Relaxed structures from a DFT study of the ligand transfer F* + CH3COOH → CH3COO* + HF, which hands CH3COO to a top Zn atom (originally bonded to 4 F and 1 O) on fluorinated wurtzite ZnO(10-10), with 11.9 F per nm²

They can include metastable forms and reference structures, such as a clean host or a free molecule. Learned potentials proposed many of the starting structures, and made any amorphous part.

A slab (C2F32H4O50Zn64), relaxed in r2SCAN+rVV10 with the first 72 atoms held:
152
Lattice="12.232 0 0 -5.4269 10.9622 0 0 0 30" pbc="T T F"
F 7.604 2.604 6
F 3.189 5.344 6
F -1.225 8.085 6
F 6.592 10.825 6
F 5.708 0.108 6.566
F 1.293 2.848 6.566
F 9.11 5.589 6.566
F 4.696 8.329 6.566
Zn 0.763 1.065 7.164
Zn 8.58 3.806 7.164
Zn 4.166 6.546 7.164
Zn -0.249 9.287 7.164
Zn 6.806 1.475 7.353
Zn 2.391 4.216 7.353
Zn -2.023 6.957 7.353
Zn 5.794 9.697 7.353
O 2.419 0.333 7.753
O 10.237 3.073 7.753
O 5.822 5.814 7.753
O 1.407 8.554 7.753
F 8.484 0.379 7.923
F 4.069 3.119 7.923
F -0.345 5.86 7.923
F 7.472 8.6 7.923
O 11.643 0.29 8.563
Zn 10.093 1.431 8.645
O 7.228 3.031 8.563
Zn 5.678 4.171 8.645
O 2.813 5.771 8.563
Zn 1.264 6.912 8.645
O -1.601 8.512 8.563
Zn -3.151 9.652 8.645
Zn 3.641 1.34 8.679
Zn -0.774 4.081 8.679
Zn 7.043 6.822 8.679
Zn 2.629 9.562 8.679
F 5.519 0.695 8.988
F 1.105 3.436 8.988
F 8.922 6.176 8.988
F 4.507 8.917 8.988
Zn 12.2 0.006 10.413
Zn 7.785 2.747 10.413
Zn 3.371 5.487 10.413
Zn -1.044 8.228 10.413
O 9.46 1.704 10.505
O 5.045 4.444 10.505
O 0.63 7.185 10.505
O -3.784 9.925 10.505
O 3.331 1.725 10.573
O -1.083 4.466 10.573
O 6.734 7.206 10.573
O 2.319 9.947 10.573
Zn 6.114 0.017 10.766
Zn 1.699 2.757 10.766
Zn -2.716 5.498 10.766
Zn 5.102 8.238 10.766
Zn 9.171 0.023 11.44
Zn 10.832 2.724 11.447
Zn 4.756 2.763 11.44
Zn 0.342 5.504 11.44
Zn 6.417 5.465 11.447
Zn -4.073 8.244 11.44
Zn 2.002 8.205 11.447
Zn -2.412 10.946 11.447
O 0.27 1.677 11.48
O 6.446 1.766 11.519
O 8.087 4.417 11.48
O 2.031 4.507 11.519
O -2.384 7.247 11.519
O 3.673 7.158 11.48
O -0.742 9.898 11.48
O 5.433 9.988 11.519
O 2.475 0.289 13.339
O 8.652 0.4 13.303
Zn 0.798 1.334 13.346
O 10.312 3.039 13.348
O 4.239 3.124 13.31
Zn 8.608 4.033 13.331
O 5.889 5.774 13.345
O -0.156 5.885 13.314
Zn 4.203 6.802 13.342
O 1.475 8.522 13.334
O 7.671 8.61 13.312
Zn -0.215 9.538 13.35
Zn 6.964 1.4 13.38
Zn 2.56 4.154 13.378
Zn -1.838 6.912 13.392
Zn 5.994 9.628 13.365
Zn 7.344 6.847 14.04
Zn 2.9 9.609 14.036
Zn 3.898 1.378 14.055
Zn -0.513 4.148 14.079
O 5.533 0.332 14.231
O 1.12 3.087 14.216
O 8.96 5.783 14.15
O 4.535 8.573 14.179
O 11.654 0.345 14.309
O 7.257 3.058 14.343
O 2.853 5.817 14.333
Zn 9.98 1.38 14.414
Zn 5.583 4.103 14.412
Zn 1.174 6.865 14.435
O -1.521 8.559 14.393
Zn -3.215 9.573 14.426
F 6.717 7.554 15.794
F 2.305 10.275 15.827
F 3.284 1.976 15.854
F -1.097 4.863 15.864
Zn 1.409 2.724 16.113
Zn 9.213 5.406 16.062
Zn 4.845 8.186 16.052
Zn 0.413 10.886 16.105
Zn 0.032 0.094 16.152
Zn 7.877 2.784 16.205
Zn 3.467 5.507 16.186
O -3.824 9.951 16.244
O 9.445 1.658 16.275
O 5.016 4.351 16.26
O 0.709 7.183 16.29
Zn -0.968 8.188 16.315
F -2.845 7.318 16.443
F 6.279 1.695 16.902
F 1.845 4.485 16.854
F 5.26 9.958 16.864
O 0.239 1.699 17.092
O 8.017 4.445 17.064
O 3.779 7.125 17.086
O -0.793 9.934 17.144
Zn 7.958 8.346 17.415
Zn 9.026 0.087 17.46
Zn 4.617 2.82 17.475
Zn 6.35 5.193 17.635
Zn 0.173 5.647 17.57
Zn 2.108 7.848 17.627
Zn -2.53 10.732 17.568
Zn 10.805 2.421 17.675
F 6.902 6.965 18.244
F 2.52 9.658 18.245
F 3.527 1.462 18.29
F -0.849 4.162 18.305
O -1.156 7.196 18.319
H -0.486 9.413 18.53
F 9.832 1.198 18.828
F 5.428 3.957 18.819
F 1.416 6.497 18.841
F -3.355 9.398 18.764
C -0.848 7.743 19.406
O -0.434 8.965 19.465
H -0.996 5.952 20.535
C -0.98 7.027 20.698
H -1.929 7.335 21.144
H -0.179 7.315 21.374

A slab (C2F32H4O50Zn64), relaxed in r2SCAN+rVV10 with the first 72 atoms held:
152
Lattice="12.232 0 0 -5.4269 10.9622 0 0 0 30" pbc="T T F"
F 7.604 2.604 6
F 3.189 5.344 6
F -1.225 8.085 6
F 6.592 10.825 6
F 5.708 0.108 6.566
F 1.293 2.848 6.566
F 9.11 5.589 6.566
F 4.696 8.329 6.566
Zn 0.763 1.065 7.164
Zn 8.58 3.806 7.164
Zn 4.166 6.546 7.164
Zn -0.249 9.287 7.164
Zn 6.806 1.475 7.353
Zn 2.391 4.216 7.353
Zn -2.023 6.957 7.353
Zn 5.794 9.697 7.353
O 2.419 0.333 7.753
O 10.237 3.073 7.753
O 5.822 5.814 7.753
O 1.407 8.554 7.753
F 8.484 0.379 7.923
F 4.069 3.119 7.923
F -0.345 5.86 7.923
F 7.472 8.6 7.923
O 11.643 0.29 8.563
Zn 10.093 1.431 8.645
O 7.228 3.031 8.563
Zn 5.678 4.171 8.645
O 2.813 5.771 8.563
Zn 1.264 6.912 8.645
O -1.601 8.512 8.563
Zn -3.151 9.652 8.645
Zn 3.641 1.34 8.679
Zn -0.774 4.081 8.679
Zn 7.043 6.822 8.679
Zn 2.629 9.562 8.679
F 5.519 0.695 8.988
F 1.105 3.436 8.988
F 8.922 6.176 8.988
F 4.507 8.917 8.988
Zn 12.2 0.006 10.413
Zn 7.785 2.747 10.413
Zn 3.371 5.487 10.413
Zn -1.044 8.228 10.413
O 9.46 1.704 10.505
O 5.045 4.444 10.505
O 0.63 7.185 10.505
O -3.784 9.925 10.505
O 3.331 1.725 10.573
O -1.083 4.466 10.573
O 6.734 7.206 10.573
O 2.319 9.947 10.573
Zn 6.114 0.017 10.766
Zn 1.699 2.757 10.766
Zn -2.716 5.498 10.766
Zn 5.102 8.238 10.766
Zn 9.171 0.023 11.44
Zn 10.832 2.724 11.447
Zn 4.756 2.763 11.44
Zn 0.342 5.504 11.44
Zn 6.417 5.465 11.447
Zn -4.073 8.244 11.44
Zn 2.002 8.205 11.447
Zn -2.412 10.946 11.447
O 0.27 1.677 11.48
O 6.446 1.766 11.519
O 8.087 4.417 11.48
O 2.031 4.507 11.519
O -2.384 7.247 11.519
O 3.673 7.158 11.48
O -0.742 9.898 11.48
O 5.433 9.988 11.519
O 2.48 0.294 13.342
O 8.656 0.395 13.304
Zn 0.803 1.338 13.346
O 10.312 3.038 13.347
O 4.241 3.13 13.31
Zn 8.614 4.042 13.335
O 5.882 5.773 13.342
O -0.153 5.875 13.322
Zn 4.19 6.796 13.345
O 1.474 8.505 13.347
O 7.67 8.607 13.313
Zn -0.205 9.544 13.346
Zn 6.977 1.411 13.376
Zn 2.559 4.155 13.382
Zn -1.832 6.9 13.382
Zn 5.995 9.626 13.36
Zn 7.342 6.84 14.025
Zn 2.897 9.603 14.033
Zn 3.911 1.378 14.057
Zn -0.509 4.138 14.09
O 5.551 0.341 14.21
O 1.126 3.084 14.224
O 8.964 5.791 14.169
O 4.539 8.571 14.168
O 11.66 0.341 14.303
O 7.265 3.068 14.348
O 2.841 5.818 14.347
Zn 9.986 1.374 14.409
Zn 5.584 4.103 14.418
O -1.53 8.555 14.352
Zn -3.207 9.576 14.415
Zn 1.158 6.854 14.471
F 6.724 7.522 15.798
F 2.316 10.259 15.831
F 3.304 1.999 15.851
F -1.093 4.81 15.881
Zn 4.845 8.185 16.038
Zn 0.048 0.071 16.135
Zn 1.42 2.731 16.126
Zn 9.248 5.411 16.074
Zn 0.428 10.905 16.098
Zn 7.9 2.79 16.206
Zn 3.462 5.507 16.204
O 9.452 1.641 16.273
O 5.026 4.367 16.268
O 0.652 7.163 16.337
Zn -0.937 8.25 16.264
O -3.817 9.917 16.251
F -2.727 7.303 16.544
F 6.293 1.714 16.895
F 1.845 4.488 16.866
F 5.278 9.944 16.859
O 0.279 1.658 17.089
O 8.043 4.449 17.07
O 3.749 7.151 17.061
O -0.814 9.952 17.055
Zn 7.968 8.327 17.36
Zn 9.03 0.068 17.456
Zn 4.624 2.823 17.476
Zn -2.476 10.732 17.542
Zn 6.372 5.187 17.632
Zn 2.081 7.87 17.633
Zn 10.833 2.362 17.653
Zn 0.161 5.653 17.658
F 3.514 1.478 18.29
F -0.79 4.064 18.314
F 6.961 6.957 18.252
F 2.53 9.659 18.265
O -1.216 6.871 18.641
F 9.858 1.158 18.826
F 5.45 3.954 18.82
F 1.497 6.484 18.849
F -3.318 9.369 18.773
H -2.514 8.435 19.765
C -1.392 6.893 19.873
O -2.122 7.812 20.437
H -1.108 4.901 20.49
H 0.28 5.947 20.721
C -0.807 5.899 20.808
H -1.121 6.091 21.83

A slab (C2F32H4O50Zn64), relaxed in r2SCAN+rVV10 with the first 72 atoms held:
152
Lattice="12.232 0 0 -5.4269 10.9622 0 0 0 30" pbc="T T F"
F 7.604 2.604 6
F 3.189 5.344 6
F -1.225 8.085 6
F 6.592 10.825 6
F 5.708 0.108 6.566
F 1.293 2.848 6.566
F 9.11 5.589 6.566
F 4.696 8.329 6.566
Zn 0.763 1.065 7.164
Zn 8.58 3.806 7.164
Zn 4.166 6.546 7.164
Zn -0.249 9.287 7.164
Zn 6.806 1.475 7.353
Zn 2.391 4.216 7.353
Zn -2.023 6.957 7.353
Zn 5.794 9.697 7.353
O 2.419 0.333 7.753
O 10.237 3.073 7.753
O 5.822 5.814 7.753
O 1.407 8.554 7.753
F 8.484 0.379 7.923
F 4.069 3.119 7.923
F -0.345 5.86 7.923
F 7.472 8.6 7.923
O 11.643 0.29 8.563
Zn 10.093 1.431 8.645
O 7.228 3.031 8.563
Zn 5.678 4.171 8.645
O 2.813 5.771 8.563
Zn 1.264 6.912 8.645
O -1.601 8.512 8.563
Zn -3.151 9.652 8.645
Zn 3.641 1.34 8.679
Zn -0.774 4.081 8.679
Zn 7.043 6.822 8.679
Zn 2.629 9.562 8.679
F 5.519 0.695 8.988
F 1.105 3.436 8.988
F 8.922 6.176 8.988
F 4.507 8.917 8.988
Zn 12.2 0.006 10.413
Zn 7.785 2.747 10.413
Zn 3.371 5.487 10.413
Zn -1.044 8.228 10.413
O 9.46 1.704 10.505
O 5.045 4.444 10.505
O 0.63 7.185 10.505
O -3.784 9.925 10.505
O 3.331 1.725 10.573
O -1.083 4.466 10.573
O 6.734 7.206 10.573
O 2.319 9.947 10.573
Zn 6.114 0.017 10.766
Zn 1.699 2.757 10.766
Zn -2.716 5.498 10.766
Zn 5.102 8.238 10.766
Zn 9.171 0.023 11.44
Zn 10.832 2.724 11.447
Zn 4.756 2.763 11.44
Zn 0.342 5.504 11.44
Zn 6.417 5.465 11.447
Zn -4.073 8.244 11.44
Zn 2.002 8.205 11.447
Zn -2.412 10.946 11.447
O 0.27 1.677 11.48
O 6.446 1.766 11.519
O 8.087 4.417 11.48
O 2.031 4.507 11.519
O -2.384 7.247 11.519
O 3.673 7.158 11.48
O -0.742 9.898 11.48
O 5.433 9.988 11.519
O 2.48 0.295 13.338
O 8.652 0.394 13.304
Zn 0.799 1.333 13.345
O 4.243 3.131 13.309
Zn 8.614 4.046 13.336
O 5.887 5.775 13.344
O -0.157 5.869 13.325
Zn 4.196 6.799 13.344
O 1.475 8.512 13.341
O 7.667 8.604 13.311
Zn -0.206 9.547 13.347
Zn 6.975 1.412 13.378
O 10.311 3.039 13.35
Zn 2.56 4.153 13.381
Zn -1.833 6.902 13.382
Zn 5.992 9.623 13.362
Zn 7.342 6.844 14.039
Zn 2.898 9.605 14.041
Zn 3.909 1.378 14.052
Zn -0.509 4.135 14.095
O 5.548 0.342 14.215
O 1.125 3.081 14.219
O 8.969 5.791 14.181
O 4.537 8.57 14.178
O 11.657 0.34 14.304
O 7.264 3.07 14.347
O 2.846 5.816 14.342
Zn 9.985 1.37 14.407
Zn 5.583 4.106 14.417
O -1.53 8.556 14.35
Zn -3.21 9.575 14.412
Zn 1.167 6.86 14.451
F 3.316 2.029 15.84
F 6.718 7.519 15.81
F 2.297 10.256 15.836
F -1.085 4.782 15.921
Zn 0.053 0.057 16.138
Zn 1.431 2.706 16.114
Zn 9.241 5.43 16.085
Zn 4.844 8.18 16.052
Zn 0.402 10.905 16.105
Zn 7.894 2.789 16.203
Zn 3.473 5.507 16.197
O -3.817 9.913 16.232
O 9.437 1.627 16.268
O 5.036 4.372 16.272
O 0.647 7.174 16.305
Zn -0.948 8.26 16.267
F -2.742 7.319 16.553
F 1.83 4.484 16.842
F 6.292 1.712 16.895
F 5.263 9.948 16.861
O 0.259 1.665 17.073
O 8.066 4.436 17.088
O 3.727 7.15 17.062
O -0.83 9.953 17.075
Zn 7.961 8.347 17.405
Zn 9.001 0.051 17.45
Zn 4.625 2.822 17.477
Zn 10.808 2.324 17.642
Zn 6.388 5.175 17.64
Zn 0.172 5.627 17.555
Zn 2.057 7.853 17.644
Zn -2.499 10.704 17.599
F 3.5 1.487 18.278
F 6.958 6.941 18.258
F 2.503 9.645 18.271
F -0.797 4.028 18.379
O -1.214 6.809 18.571
F 9.816 1.151 18.825
F 5.465 3.938 18.822
F 1.427 6.46 18.831
F -3.479 9.479 18.784
H -1.238 4.824 19.725
C -1.366 6.698 19.801
H -2.324 8.51 20.293
O -1.385 5.537 20.399
H -0.603 8.457 20.634
C -1.527 7.876 20.684
H -1.725 7.579 21.709

A slab (C2F31H3O50Zn64), relaxed in r2SCAN+rVV10 with the first 72 atoms held:
150
Lattice="12.232 0 0 -5.4269 10.9622 0 0 0 30" pbc="T T F"
F 7.604 2.604 6
F 3.189 5.344 6
F -1.225 8.085 6
F 6.592 10.825 6
F 5.708 0.108 6.566
F 1.293 2.848 6.566
F 9.11 5.589 6.566
F 4.696 8.329 6.566
Zn 0.763 1.065 7.164
Zn 8.58 3.806 7.164
Zn 4.166 6.546 7.164
Zn -0.249 9.287 7.164
Zn 6.806 1.475 7.353
Zn 2.391 4.216 7.353
Zn -2.023 6.957 7.353
Zn 5.794 9.697 7.353
O 2.419 0.333 7.753
O 10.237 3.073 7.753
O 5.822 5.814 7.753
O 1.407 8.554 7.753
F 8.484 0.379 7.923
F 4.069 3.119 7.923
F -0.345 5.86 7.923
F 7.472 8.6 7.923
O 11.643 0.29 8.563
Zn 10.093 1.431 8.645
O 7.228 3.031 8.563
Zn 5.678 4.171 8.645
O 2.813 5.771 8.563
Zn 1.264 6.912 8.645
O -1.601 8.512 8.563
Zn -3.151 9.652 8.645
Zn 3.641 1.34 8.679
Zn -0.774 4.081 8.679
Zn 7.043 6.822 8.679
Zn 2.629 9.562 8.679
F 5.519 0.695 8.988
F 1.105 3.436 8.988
F 8.922 6.176 8.988
F 4.507 8.917 8.988
Zn 12.2 0.006 10.413
Zn 7.785 2.747 10.413
Zn 3.371 5.487 10.413
Zn -1.044 8.228 10.413
O 9.46 1.704 10.505
O 5.045 4.444 10.505
O 0.63 7.185 10.505
O -3.784 9.925 10.505
O 3.331 1.725 10.573
O -1.083 4.466 10.573
O 6.734 7.206 10.573
O 2.319 9.947 10.573
Zn 6.114 0.017 10.766
Zn 1.699 2.757 10.766
Zn -2.716 5.498 10.766
Zn 5.102 8.238 10.766
Zn 9.171 0.023 11.44
Zn 10.832 2.724 11.447
Zn 4.756 2.763 11.44
Zn 0.342 5.504 11.44
Zn 6.417 5.465 11.447
Zn -4.073 8.244 11.44
Zn 2.002 8.205 11.447
Zn -2.412 10.946 11.447
O 0.27 1.677 11.48
O 6.446 1.766 11.519
O 8.087 4.417 11.48
O 2.031 4.507 11.519
O -2.384 7.247 11.519
O 3.673 7.158 11.48
O -0.742 9.898 11.48
O 5.433 9.988 11.519
O 2.481 0.297 13.345
O 8.659 0.393 13.309
O 10.305 3.034 13.347
O 4.246 3.128 13.31
Zn 8.609 4.044 13.336
O 5.885 5.772 13.341
O -0.163 5.873 13.311
Zn 4.201 6.802 13.344
O 1.475 8.521 13.334
O 7.664 8.612 13.31
Zn -0.209 9.551 13.347
Zn 0.801 1.34 13.353
Zn 6.977 1.406 13.379
Zn 2.565 4.148 13.378
Zn -1.843 6.897 13.38
Zn 5.986 9.627 13.369
Zn 7.328 6.854 14.038
Zn 2.91 9.598 14.04
Zn 3.906 1.383 14.065
Zn -0.512 4.133 14.071
O 5.545 0.342 14.224
O 1.126 3.093 14.23
O 8.951 5.798 14.17
O 4.544 8.56 14.199
O 11.672 0.335 14.32
O 7.258 3.068 14.345
O 2.848 5.815 14.335
O -1.542 8.557 14.342
Zn 9.998 1.367 14.418
Zn 5.581 4.109 14.423
Zn 1.172 6.858 14.416
Zn -3.224 9.579 14.425
F 3.309 2.07 15.845
F 6.725 7.52 15.816
F 2.302 10.218 15.835
F -1.116 4.832 15.855
Zn 1.422 2.751 16.137
Zn 9.204 5.424 16.072
Zn 4.86 8.174 16.085
Zn 0.417 10.896 16.108
Zn 0.086 0.052 16.158
Zn 7.896 2.786 16.2
Zn 3.458 5.53 16.192
Zn -0.949 8.239 16.229
O 9.449 1.646 16.272
O 5.016 4.393 16.269
O 0.668 7.167 16.269
O -3.791 9.891 16.266
F -2.713 7.286 16.598
F 6.285 1.713 16.882
F 1.817 4.535 16.908
F 5.275 9.951 16.867
O 0.263 1.673 17.066
O 8.026 4.44 17.072
O 3.679 7.175 17.076
O -0.766 9.9 17.1
Zn 9.04 0.094 17.456
Zn 4.621 2.824 17.461
Zn 0.087 5.64 17.499
Zn 8.005 8.323 17.468
Zn 2.038 7.966 17.576
Zn -2.443 10.651 17.629
Zn 10.835 2.375 17.674
Zn 6.368 5.182 17.652
F 3.551 1.446 18.269
F -0.777 4.084 18.286
F 6.898 6.962 18.257
F 2.504 9.737 18.279
O -1.077 6.937 18.639
F 9.861 1.176 18.837
F 5.422 3.951 18.821
F -3.386 9.428 18.823
O 1.08 7.024 19.04
C -0.123 7.434 19.284
H 0.28 9.349 20.074
C -0.342 8.485 20.315
H -1.39 8.766 20.361
H -0.002 8.106 21.28

A slab (C2F32H4O50Zn64), relaxed in r2SCAN+rVV10 with the first 72 atoms held:
152
Lattice="12.232 0 0 -5.4269 10.9622 0 0 0 30" pbc="T T F"
F 7.604 2.604 6
F 3.189 5.344 6
F -1.225 8.085 6
F 6.592 10.825 6
F 5.708 0.108 6.566
F 1.293 2.848 6.566
F 9.11 5.589 6.566
F 4.696 8.329 6.566
Zn 0.763 1.065 7.164
Zn 8.58 3.806 7.164
Zn 4.166 6.546 7.164
Zn -0.249 9.287 7.164
Zn 6.806 1.475 7.353
Zn 2.391 4.216 7.353
Zn -2.023 6.957 7.353
Zn 5.794 9.697 7.353
O 2.419 0.333 7.753
O 10.237 3.073 7.753
O 5.822 5.814 7.753
O 1.407 8.554 7.753
F 8.484 0.379 7.923
F 4.069 3.119 7.923
F -0.345 5.86 7.923
F 7.472 8.6 7.923
O 11.643 0.29 8.563
Zn 10.093 1.431 8.645
O 7.228 3.031 8.563
Zn 5.678 4.171 8.645
O 2.813 5.771 8.563
Zn 1.264 6.912 8.645
O -1.601 8.512 8.563
Zn -3.151 9.652 8.645
Zn 3.641 1.34 8.679
Zn -0.774 4.081 8.679
Zn 7.043 6.822 8.679
Zn 2.629 9.562 8.679
F 5.519 0.695 8.988
F 1.105 3.436 8.988
F 8.922 6.176 8.988
F 4.507 8.917 8.988
Zn 12.2 0.006 10.413
Zn 7.785 2.747 10.413
Zn 3.371 5.487 10.413
Zn -1.044 8.228 10.413
O 9.46 1.704 10.505
O 5.045 4.444 10.505
O 0.63 7.185 10.505
O -3.784 9.925 10.505
O 3.331 1.725 10.573
O -1.083 4.466 10.573
O 6.734 7.206 10.573
O 2.319 9.947 10.573
Zn 6.114 0.017 10.766
Zn 1.699 2.757 10.766
Zn -2.716 5.498 10.766
Zn 5.102 8.238 10.766
Zn 9.171 0.023 11.44
Zn 10.832 2.724 11.447
Zn 4.756 2.763 11.44
Zn 0.342 5.504 11.44
Zn 6.417 5.465 11.447
Zn -4.073 8.244 11.44
Zn 2.002 8.205 11.447
Zn -2.412 10.946 11.447
O 0.27 1.677 11.48
O 6.446 1.766 11.519
O 8.087 4.417 11.48
O 2.031 4.507 11.519
O -2.384 7.247 11.519
O 3.673 7.158 11.48
O -0.742 9.898 11.48
O 5.433 9.988 11.519
O 2.48 0.299 13.34
O 8.656 0.395 13.306
Zn 0.8 1.34 13.35
O 10.311 3.035 13.349
O 4.243 3.132 13.308
Zn 8.615 4.046 13.339
O 5.887 5.773 13.343
O -0.159 5.869 13.323
Zn 4.197 6.796 13.343
O 1.478 8.51 13.345
O 7.667 8.602 13.312
Zn -0.195 9.557 13.34
Zn 6.979 1.414 13.378
Zn 2.557 4.149 13.382
Zn -1.841 6.892 13.38
Zn 5.991 9.62 13.361
Zn 7.343 6.841 14.04
Zn 2.905 9.603 14.038
Zn 3.907 1.382 14.058
Zn -0.512 4.133 14.094
O 5.549 0.347 14.218
O 1.125 3.085 14.233
O 8.965 5.787 14.186
O 4.54 8.564 14.18
O 11.66 0.336 14.301
O 2.842 5.818 14.338
O -1.531 8.563 14.318
Zn 9.99 1.371 14.416
O 7.269 3.069 14.353
Zn 5.587 4.103 14.414
Zn 1.163 6.854 14.448
Zn -3.214 9.578 14.412
F 3.321 2.048 15.843
F 6.715 7.511 15.811
F 2.305 10.243 15.836
F -1.099 4.807 15.897
Zn 0.064 0.042 16.129
Zn 1.426 2.722 16.139
Zn 9.242 5.44 16.107
Zn 4.845 8.175 16.057
Zn 0.414 10.915 16.107
Zn 7.915 2.796 16.208
Zn 3.467 5.512 16.191
Zn -0.947 8.266 16.206
O -3.802 9.904 16.243
O 9.458 1.638 16.279
O 5.028 4.378 16.264
O 0.634 7.16 16.315
F -2.74 7.346 16.491
F 6.3 1.719 16.893
F 1.84 4.503 16.865
F 5.268 9.941 16.859
O 0.289 1.63 17.078
O 8.047 4.449 17.087
O 3.699 7.161 17.057
O -0.799 9.928 17.069
Zn 7.979 8.332 17.407
Zn 9.023 0.066 17.453
Zn 4.625 2.82 17.469
Zn 6.366 5.182 17.62
Zn 0.132 5.615 17.567
Zn 2.035 7.913 17.578
Zn -2.471 10.675 17.61
Zn 10.856 2.329 17.68
F 3.533 1.459 18.274
F -0.668 3.992 18.326
F 6.931 6.951 18.254
F 2.508 9.668 18.269
O -1.43 6.54 18.569
F 9.851 1.141 18.835
F 5.439 3.956 18.816
F -3.381 9.392 18.789
F 1.378 6.572 18.873
C -1.526 6.634 19.806
H 8.689 6.023 19.979
H 0.342 6.698 20.038
H -3.228 7.707 20.383
C -2.845 6.688 20.484
O -0.489 6.713 20.593
H -2.753 6.444 21.538
